Cs3K2AgSb2 (R-3m), -1.2% biaxial strain in the (10-10) plane / HSE / calculated smallest direct gap 1.940 eV / energy relative to the unstrained cell 1.296 meV/atom / mean in-plane stress, positive in tension -0.404 GPa
PdCs₂S₂ (Cmc2₁, orthorhombic), -1.2% (100) biaxial strain / evGW0@r2SCAN / calculated smallest direct gap 3.001 eV
Al₄CdSbAs₃Se (Pm, monoclinic), +2.25% (100) biaxial strain / HSE / calculated smallest direct gap 1.452 eV / hole mass (harmonic mean over directions) 0.283 m_e / energy relative to the unstrained cell 10.49 meV/atom / mean in-plane stress, positive in tension 2.968 GPa
C28H22O2S4 (P21/c) / SCC-DFTB+LJ (tight binding) / calculated smallest direct gap 1.431 eV